At the r2SCAN level, strontium aluminum niobate (Sr₂AlNbO₆) [Fm-3m] (-3% (001) biaxial strain) shows an electron effective mass of 0.90 m_e.